First-principles data

Compound  Symmetry  System  observed  Method  Remark  Result
cubic SrTiO3  Pm-3m  neutral Sr vacancy, 40-atom cell, from the pure elements  -  DFT (PBE)  doubtful: it includes the strain energy of another functional's geometry  formation energy 8.7 eV
aluminum indium gallium oxide (Al2InGaO6)  P-3m1  (10-10) facet, t_film = 8.2 Å  -  HSE06@PBE  -  ionization energy 7.2 eV
Si7C  P-1  B dopant on a C site, 1/4 substitution  -  WC  -  density of states within about 0.4 eV of the Fermi level 0.112 states/eV per atom
YBi3O4Cl4  -  sheet  -  HSE06@PBE  -  computed band gap 4.0 eV
Sn2CdSeTe2  P3m1  Cl dopant on a Se site, 1/4 substitution  -  DFT (PBEsol)  -  substitution energy -0.2 eV
potassium copper arsenide (KCu4As2)  R-3m  Sn dopant on an As site, 1/8 substitution  -  DFT (PBE)  -  substitution energy 0.6 eV
Al5In3P3As2Sb3  Pm  -  -  PET-OMAD-S (machine-learned potential)  -  formation energy -0.2 eV per atom
magnesium cadmium selenide (MgCdSe2)  P63mc  -  -  HSE06@PBE  -  computed smallest direct gap 2.071 eV
potassium gold sulfide (KAuS)  Cmcm  (100) facet, t_film = 15.7 Å  -  DFT (PBEsol)  -  electron affinity 2.5 eV
Ta4AsP3  C2  -  -  PET-OMat-S (machine-learned potential)  -  shear modulus (Hill average) 109.8 GPa; Young's modulus (Hill average) 279.1 GPa; highest zone-centre vibration of the computed cell 397.9 cm⁻¹; energy of mixing from TaAs and TaP in the I41md structure 12.01 meV/atom; Poisson's ratio (Hill average) 0.271; longitudinal speed of sound in a polycrystal 5.553 km/s
beta-PtI2  -  -  -  DFT (PBEsol)  -  computed smallest direct gap 0.960 eV
Cd5Se2Te3  Cm  neutral Se-on-Te antisite (site 2 of 3), supercell size: 30 atoms  undoped CdSe0.4Te0.6 (alloy): band gap 1.32 eV (minimum of gap versus composition)  HSE06@PBE  -  computed widest gap near the Fermi level 1.216 eV; computed gap between filled and empty levels 1.216 eV
indium aluminum antimonide (In2AlSb3)  I-4m2  -  -  r2SCAN meta-GGA  -  lattice constant a 4.541 Å; lattice constant c 19.32 Å
CdAl2SO3  R-3m  -  -  SCAN  doubtful: it includes the strain energy of another functional's geometry  energy of mixing from CdAl2O4 and CdAl2S4 in the Fd-3m structure 183.2 meV/atom
strontium silicide (SrSi2)  Pnma  neutral Si vacancy defect (site 2 of 3), supercell size: 24 atoms, chemical potential limit: Si-rich  -  PET-OMat-S (machine-learned potential)  -  formation energy 1.1 eV
SnSi2Ge3  P3m1  (11-20) facet, 8.1 Å thick hydrogen-passivated film  -  DFT (PBEsol)  -  distance between the film's outermost nuclei other than H 6.459 Å; shortest distance between two atoms other than H 2.396 Å
InGaAlAs3  Imm2  (010) surface, 8.2 Å film  -  PBEsol+D3  doubtful: it includes the strain energy of another functional's geometry  surface energy 0.8 J/m²
anti-CdCl2-type Cs2O  -  (11-20) facet, t_film = 6.2 Å  -  DFT (PBE)  doubtful: it includes the strain energy of another functional's geometry  surface energy 0.2 J/m²
O1-NiO2  P-3m1  sheet, 1 layer  -  r2SCAN meta-GGA  -  electron affinity 7.1 eV
strontium copper antimonide (SrCu2Sb2)  P4/nmm  (100) facet, t_film = 4.5 Å  -  r2SCAN meta-GGA  -  work function 3.9 eV
VOBr  -  Cl substituting for O in a sheet, 25% Cl  -  DFT (PBEsol)  doubtful  work function 4.9 eV
chromium iron cobalt silicide (CrFeCoSi)  F-43m  (110) facet, t_film = 4.0 Å  -  DFT (PBE)  -  work function 4.6 eV
Co3Ge2S2  R-3m  -  -  PET-OMat-S (machine-learned potential)  -  formation energy -0.3 eV per atom
protactinium antimonide (PaSb2)  P4/nmm  (100) facet, t_film = 10.7 Å  -  r2SCAN meta-GGA  -  density of states within about 0.2 eV of the Fermi level 0.781 states/eV per atom
titanium oxide (TiO2)  Pnma  (010) facet, t_film = 7.5 Å  TiO2 (phase not stated): electron affinity 4.2 eV (approximate, solar cell photoanode)  DFT-LDA  -  electron affinity 4.9 eV
Mo3Sn intermetallic  P63/mmc  (0001) facet, t_film = 7.0 Å  -  PW91  -  work function 4.7 eV
NiAl  -  (110) film, about 14 Å thick  -  DFT (PBEsol)  -  lattice constant a 2.862 Å; lattice constant b 4.047 Å; mean distance to the nearest neighbour 2.451 Å; height between the outermost atoms 12.32 Å
Mn2FeGe  Ama2  (100) surface, 8.2 Å film  -  DFT (PBEsol)  -  density of states within about 0.2 eV of the Fermi level 1.086 states/eV per atom; spin polarisation near the Fermi level 4.36 %; largest spin moment on one atom 2.547 μB
zinc blende AlP  F-43m  (110) facet, t_film = 5.8 Å  -  PBE+D3(BJ)  -  ionization energy 5.6 eV
indium gallium selenide (InGaSe2)  C2/m  -  -  r2SCAN+D3(BJ)  -  computed band gap 1.0 eV
ScGeSbTe3Se  Pm  -  -  rev-vdW-DF2  -  energy of mixing from ScGeSbTe4 and ScGeSbSe4 in the R3m structure 7.146 meV/atom
Hf3ZrO8  Amm2  Ta substituting for Hf (site 1 of 2), 1 in 6  -  vdW-DF-C09  -  net spin moment of the cell 0.995 μB; largest spin moment on one atom 0.674 μB